Calculated properties

FeCrV₂ (space group Fm-3m, no. 225) by BLYP (remark: doubtful) -> mean magnitude of the group velocity on the Fermi surface 2.341 10⁵ m/s
BaNi2Si (space group R3m) by HSE06 (remark: doubtful) -> mean magnitude of the group velocity on the Fermi surface 4.614 10⁵ m/s
lanthanum bismuthide (LaBi) (space group P4/mmm, no. 123), at 4.5 GPa by PBEsol (remark: doubtful) -> mean magnitude of the group velocity on the Fermi surface 3.801 10⁵ m/s
NiOsSc₂ (space group P4/mmm, no. 123) by revTPSS -> mean magnitude of the group velocity on the Fermi surface 4.705 10⁵ m/s
CdGa3 (space group Cmmm), -1% uniaxial strain along [010] by PBEsol (remark: doubtful) -> mean magnitude of the group velocity on the Fermi surface 12.06 10⁵ m/s, elastic strain energy 0.131 meV/atom
InPd (space group Pm-3m, no. 221), +3% isotropic strain within the (111) plane by GW (G0W0 from PBE) (remark: doubtful) -> mean magnitude of the group velocity on the Fermi surface 9.603 10⁵ m/s
yttrium bismuthide (YBi) (space group Pm-3m, no. 221) by SCAN (remark: doubtful) -> mean magnitude of the group velocity on the Fermi surface 3.557 10⁵ m/s
rocksalt cerium nitride, -1% isotropic strain within the (111) plane by r2SCAN -> mean magnitude of the group velocity on the Fermi surface 2.409 10⁵ m/s, elastic strain energy 3.205 meV/atom, mean in-plane normal stress in the tension-positive convention -2.850 GPa
Ni₃Ru (space group Pm-3m, no. 221) by WC (remark: doubtful) -> mean magnitude of the group velocity on the Fermi surface 2.414 10⁵ m/s
CuZr₂Hf (space group P4/mmm, no. 123) by PBEsol (remark: doubtful) -> mean magnitude of the group velocity on the Fermi surface 2.944 10⁵ m/s
CuAg₂Co (space group P4/mmm, no. 123), using the CoPt₂Cu cell parameters by r2SCAN (remark: doubtful) -> mean magnitude of the group velocity on the Fermi surface 5.193 10⁵ m/s
Bi₂Zn (space group P6/mmm, no. 191) by PBEsol (remark: doubtful) -> mean magnitude of the group velocity on the Fermi surface 10.33 10⁵ m/s
indium bismuthide (InBi) (space group P-6m2, no. 187), [0001] axis strained uniaxially by -1% by PBEsol -> mean magnitude of the group velocity on the Fermi surface 9.881 10⁵ m/s, stress along the uniaxial loading direction (positive for tension) -0.298 GPa
SnTi₃ (space group Pm-3m, no. 221) by HSE06 (remark: doubtful) -> mean magnitude of the group velocity on the Fermi surface 2.222 10⁵ m/s
Zn2Al (space group Immm) by LDA (remark: doubtful) -> mean magnitude of the group velocity on the Fermi surface 12.87 10⁵ m/s
In₂CaSb (space group P4/mmm, no. 123) by HISS (remark: doubtful) -> mean magnitude of the group velocity on the Fermi surface 8.022 10⁵ m/s
lutetium bismuthide (LuBi) (space group Pm-3m, no. 221) by SCAN (remark: doubtful) -> mean magnitude of the group velocity on the Fermi surface 5.088 10⁵ m/s
iron monosilicide (FeSi) (space group Pm-3m, no. 221), [001] axis strained uniaxially by -1.5% by N12 (remark: doubtful) -> mean magnitude of the group velocity on the Fermi surface 1.792 10⁵ m/s
Ga₂NiTa (space group P4/mmm, no. 123) by PBEsol (remark: doubtful) -> mean magnitude of the group velocity on the Fermi surface 4.292 10⁵ m/s
NiTa (space group Pm-3m, no. 221), using the TaCu cell parameters by MS2 (remark: doubtful) -> mean magnitude of the group velocity on the Fermi surface 3.378 10⁵ m/s
BiPbAu (space group F-43m, no. 216) by PBEsol (remark: doubtful: the k-mesh, or the interpolation on it, may be too coarse) -> mean magnitude of the group velocity on the Fermi surface 8.168 10⁵ m/s